{"compound": "Ta2W3", "space_group": "R-3m, rhombohedral", "system": "(10-11) face, 15.0-Å-thick slab", "method": "SG4", "density of states within about 0.2 eV of the Fermi level [states/eV per atom]": 0.648}
{"compound": "Ti2W3N5", "space_group": "P-6m2, hexagonal", "system": "neutral vacant W site (site 1 of 2), 40-atom supercell, elemental reference states", "method": "PET-OMat-S (machine-learned potential)", "defect formation energy [eV]": 2.13}
{"compound": "CoAgAl2", "space_group": "I-4m2", "system": "(100) surface, 9.1 Å film", "method": "hybrid DFT (HSE06)", "remark": "doubtful: it includes the strain energy of another functional's geometry", "surface energy [J/m2]": 1.63}
{"compound": "alpha-Ti3C2Si", "system": "Pt at the Ti position (3-fold site), site fraction 1/24", "method": "DFT (PBEsol)", "density of states within about 0.4 eV of the Fermi level [states/eV per atom]": 0.332}
{"compound": "MgAg2Zn", "space_group": "Fm-3m, cubic", "system": "Ga at the Mg position, site fraction 1/8", "method": "SOGGA", "remark": "doubtful: it includes the strain energy of another functional's geometry", "substitution energy [eV]": 0.39}
{"compound": "MgMn2F6", "space_group": "R-3, rhombohedral", "method": "DFT (PBEsol)", "shear modulus (Hill average) [GPa]": 13.77, "Young's modulus (Hill average) [GPa]": 32.73, "elastic constant C11 [GPa]": 39.00, "elastic constant C12 [GPa]": 19.09, "elastic constant C13 [GPa]": -3.96, "elastic constant C33 [GPa]": 57.22}
{"compound": "Ba2FeCu3Ga10", "space_group": "Cm, monoclinic", "method": "DFT (r2SCAN)", "density of states within about 0.4 eV of the Fermi level [states/eV per atom]": 0.357}
{"compound": "Zr2Ti2CrN5", "space_group": "I4/mmm, tetragonal", "system": "(110) face, 6.6-Å-thick slab", "method": "DFT (r2SCAN)", "density of states within about 0.2 eV of the Fermi level [states/eV per atom]": 0.307, "spin polarisation near the Fermi level [%]": 5.78, "largest spin moment on one atom [μB]": 3.088}
{"compound": "CaHf4Zn5", "space_group": "P4/mmm, tetragonal", "system": "(110) face, 9.4-Å-thick slab", "method": "DFT-LDA", "density of states within about 0.2 eV of the Fermi level [states/eV per atom]": 0.834}
{"compound": "AmBi", "space_group": "R-3m, rhombohedral", "method": "DFT (PBEsol)", "remark": "doubtful", "density of states within about 0.4 eV of the Fermi level [states/eV per atom]": 2.253}
{"compound": "GaSBr", "space_group": "Pmn2_1, orthorhombic", "system": "two-dimensional crystal, 1-layer", "method": "r2SCAN+D3(BJ)", "ionization energy [eV]": 7.02}
{"compound": "Nb2W2Mo3C7", "space_group": "P3m1, trigonal", "method": "MACE-MPA-0 (machine-learned potential)", "shear modulus (Hill average) [GPa]": 149.1, "Young's modulus (Hill average) [GPa]": 396.3, "elastic constant C11 [GPa]": 592.2, "elastic constant C12 [GPa]": 263.7, "elastic constant C13 [GPa]": 262.0, "elastic constant C33 [GPa]": 722.6}
{"compound": "Au8In", "space_group": "I4/mmm", "method": "hybrid DFT (HSE06)", "energy of formation [eV/atom]": -0.07}
{"compound": "Cs2MgMnCl6", "space_group": "I4/mmm", "system": "Br substituting for Cl, 1 in 18", "method": "DFT (r2SCAN)", "net spin moment of the cell [μB]": 15, "largest spin moment on one atom [μB]": 4.591}
{"compound": "ScTeI", "space_group": "P3m1, trigonal", "system": "two-dimensional crystal, 4L", "method": "rVV10", "remark": "doubtful", "electron affinity [eV]": 3.88}
{"compound": "NaLi2CrO4", "space_group": "I-42m, tetragonal", "method": "HISS", "calculated band gap [eV]": 3.27}
{"compound": "MoW3O12", "space_group": "Cm, monoclinic", "method": "r2SCAN+rVV10", "remark": "doubtful", "hole mass (harmonic mean over directions) [m_e]": 1.688}
{"compound": "Sc10Ga3Bi3", "space_group": "P-62m, hexagonal", "system": "neutral Sc on the Bi site, simulation box of 32 atoms", "method": "hybrid DFT (HSE06)", "density of states within about 0.4 eV of the Fermi level [states/eV per atom]": 0.572}
{"compound": "Pd6AuZn2", "space_group": "Fmmm, orthorhombic", "system": "(001) face, 12.0-Å-thick slab", "method": "DFT (r2SCAN)", "work function [eV]": 4.92}
{"compound": "CaY2In9", "space_group": "P4/mmm, tetragonal", "system": "neutral O interstitial, simulation box of 24 atoms", "method": "DFT (r2SCAN)", "largest shift of a host atom [Å]": 0.157}
{"compound": "low quartz (SiO2)", "system": "Re at the Si position, site fraction 1/9", "method": "DFT-LDA", "net spin moment of the cell [μB]": 1.001}
{"compound": "HfTa2Nb2", "space_group": "R-3m, rhombohedral", "system": "neutral vacant Nb site, 35-atom supercell, elemental reference states", "method": "DFT (PBEsol)", "defect formation energy [eV]": 2.01}
{"compound": "In2AlBSb4", "space_group": "Amm2", "method": "r2SCAN+rVV10", "density of states within about 0.4 eV of the Fermi level [states/eV per atom]": 0.077}
{"compound": "TiPtAu", "space_group": "I4mm, tetragonal", "method": "DFT (r2SCAN)", "density of states within about 0.4 eV of the Fermi level [states/eV per atom]": 0.420}